{"compound": "polar orthorhombic (Pca21) HfO2 with Ti on 6.25% of the cation sites", "system": "(001) film at -2% biaxial strain, one quasi-random Hf30Ti2O64 cell, uniform polarization reversal with oxygen crossing the cation planes, through Pbcm", "method": "r2SCAN+rVV10", "V‡ per cation site [Å^3]": 31.72, "theoretical band gap (at the transition state) [eV]": 3.46}
{"compound": "Ca-doped, O-deficient Pca2_1 HfO2 with Ca on 3.12% of cation sites and O vacancies on 1.56% (charge-compensating) plus 1.56% (uncompensated) of the O sites", "system": "cell and ions relaxed to zero stress, single Hf31CaO62 SQS cell", "method": "r2SCAN+rVV10", "cell volume per cation [Å^3]": 33.18, "avg. polar displacement of anions vs. ideal fluorite lattice sites [Å]": 0.279}
{"compound": "rocksalt (RS) AlN supercell with 6.25 substitutional Be atoms per 100 cation sites and 2.08 compensating vacancies per 100 N sites", "system": "cell and ions relaxed to zero stress, single Al45Be3N47 SQS cell", "method": "r2SCAN+rVV10", "cell volume per cation [Å^3]": 16.35}
{"compound": "NaCl-type Al0.83Sc0.17N with Gd substituting 12.5% of the cations", "system": "cell and ions relaxed to zero stress, single Al34Sc8Gd6N48 SQS cell", "method": "r2SCAN+rVV10", "cell volume per cation [Å^3]": 19.83}
{"compound": "scandium-doped AlN, hexagonal BN-like polymorph with planarity enforced, 33.3% cation-site doping", "system": "in-plane lattice fixed to that of wurtzite (0001) at -2% biaxial strain, one Al32Sc16N48 special quasirandom structure", "method": "r2SCAN+rVV10", "cell volume per cation [Å^3]": 20.28, "c/a ratio": 1.434, "average in-plane stress (positive = tensile, negative = compressive) [GPa]": -39.8}
{"compound": "monoclinic (P21/c) ZrO2 with uncompensated vacancies on 3.12% of the O sites", "system": "clamped to the polar phase's (111) plane at +2% biaxial strain, in its own lowest orientation, Zr32O62 cell", "method": "r2SCAN+rVV10", "cell volume per cation [Å^3]": 33.82, "average in-plane stress (positive = tensile, negative = compressive) [GPa]": -1.7}
{"compound": "Sc-substituted wurtzite AlN (27.1% cation-site substitution)", "system": "ε = 0% (biaxial), (0001) film, Al35Sc13N48 SQS supercell, collective wurtzite-to-wurtzite inversion via the layered-hexagonal geometry", "method": "r2SCAN+rVV10", "V‡ per cation site [Å^3]": 20.17, "(c/a)_TS": 1.384, "theoretical band gap (at the transition state) [eV]": 1.98}
{"compound": "zincblende Al0.83Sc0.17N with 8.33% Lu cation substitution", "system": "cell and ions relaxed to zero stress, single Al36Sc8Lu4N48 SQS cell", "method": "r2SCAN+rVV10", "cell volume per cation [Å^3]": 22.91}
{"compound": "polar orthorhombic (Pca21) Hf0.5Zr0.5O2 with Gd on 12.5% of the cation sites and compensating vacancies on 3.12% of the O sites", "system": "stress-free, one quasi-random Hf14Zr14Gd4O62 cell", "method": "r2SCAN+rVV10", "cell volume per cation [Å^3]": 34.41, "avg. polar displacement of anions vs. ideal fluorite lattice sites [Å]": 0.239}
{"compound": "charge-compensated La-doped tetragonal Hf0.5Zr0.5O2 (P42/nmc) with La on 12.5% of cation sites and vacancies on 3.12% of O sites", "system": "lattice-matched to the polar phase's (111) plane under +2% biaxial strain, own minimum-energy orientation, cation disorder from a single Hf14Zr14La4O62 SQS", "method": "r2SCAN+rVV10", "remark": "the tetragonal cell is distorted, and is tetragonal only on average", "cell volume per cation [Å^3]": 35.22, "average in-plane stress (positive = tensile, negative = compressive) [GPa]": 3.9}
{"compound": "zinc blende Al0.75Sc0.25N with In on 16.7% of the cation sites", "system": "stress-free, one quasi-random Al28Sc12In8N48 cell", "method": "r2SCAN+rVV10", "cell volume per cation [Å^3]": 24.15}
{"compound": "polar orthorhombic (Pca21) HfO2 with Al on 6.25% of the cation sites and compensating vacancies on 1.56% of the O sites", "system": "Hf30Al2O63 SQS (one configuration), (001) film strained biaxially by -2%, collective polarization reversal, o-t-o path", "method": "r2SCAN+rVV10", "V‡ per cation site [Å^3]": 32.00, "theoretical band gap (at the transition state) [eV]": 4.43}
{"compound": "polar orthorhombic (Pca21) Hf0.5Zr0.5O2 with Gd on 6.25% of the cation sites and compensating vacancies on 1.56% of the O sites", "system": "(001) film at -1% biaxial strain, one quasi-random Hf15Zr15Gd2O63 cell", "method": "r2SCAN+rVV10", "cell volume per cation [Å^3]": 33.49, "avg. polar displacement of anions vs. ideal fluorite lattice sites [Å]": 0.280, "average in-plane stress (positive = tensile, negative = compressive) [GPa]": -4.6}
{"compound": "monoclinic (P21/c) HfO2 with uncompensated vacancies on 1.56% of the O sites", "system": "clamped to the polar phase's (111) plane at +2% biaxial strain, in its own lowest orientation, Hf32O63 cell", "method": "r2SCAN+rVV10", "cell volume per cation [Å^3]": 33.06, "average in-plane stress (positive = tensile, negative = compressive) [GPa]": -2.4}
{"compound": "polar orthorhombic (Pca21) ZrO2 with Yb on 12.5% of the cation sites and compensating vacancies on 3.12% of the O sites", "system": "cell and ions relaxed to zero stress, single Zr28Yb4O62 SQS cell", "method": "r2SCAN+rVV10", "cell volume per cation [Å^3]": 34.36, "avg. polar displacement of anions vs. ideal fluorite lattice sites [Å]": 0.222}
{"compound": "polar orthorhombic (Pca21) HfO2", "system": "(011) film at -2% biaxial strain, lowest unconstrained path found for polarization reversal in 32 formula units", "method": "r2SCAN+rVV10", "V‡ per cation site [Å^3]": 32.49, "theoretical band gap (at the transition state) [eV]": 5.01}